First-principles data

Task: estimate the r2SCAN result for Li2TlGaSe4 (I-4, #82).
Answer: mh* (harmonic average over directions) 0.568 m_0

Task: estimate the mBEEF result for P2Se (P2_1/m, #11).
Answer: mh* (harmonic average over directions) 0.539 m_0

Task: estimate the MVS result for RbTaOI2Br2 (C2, #5) (remark: doubtful).
Answer: mh* (harmonic average over directions) 0.794 m_0

Q: What does rev-vdW-DF2 give for Al2SSe2 (C2/m, #12)?
A: The mh* (harmonic average over directions) is 0.995 m_0, the Hill-averaged shear modulus GH is 17.70 GPa, the polycrystalline Young's modulus (Hill) is 44.62 GPa, the relative energy vs. the Imm2 polymorph is 31.45 meV atom⁻¹ and the Poisson's ratio (Voigt–Reuss–Hill average) is 0.260.

Task: estimate the r2SCAN+D3(BJ) result for CsYHgBr6 (P312, #149) (remark: doubtful).
Answer: mh* (harmonic average over directions) 3.533 m_0

Q: What does BLYP give for AlGa2PAs2 (I-4m2, #119)?
A: The mh* (harmonic average over directions) is 0.171 m_0.

Task: estimate the MGGAC result for Cu2HgSiSe2Te2 (C2, #5).
Answer: mh* (harmonic average over directions) 0.285 m_0

Q: What does BEEF-vdW give for CsKPH (P3m1, #156) (remark: doubtful)?
A: The mh* (harmonic average over directions) is 1.871 m_0.